## gaseous GeMe3(NC4H8), name: trimethyl(pyrrolidino)germane
ωB97X-D3(BJ) results
maximum C–Ge–N valence angle: 111 deg

## gaseous GeMe3(NH2), name: aminotrimethylgermane
ωB97X-D3(BJ) results
maximum C–Ge–N valence angle: 113 deg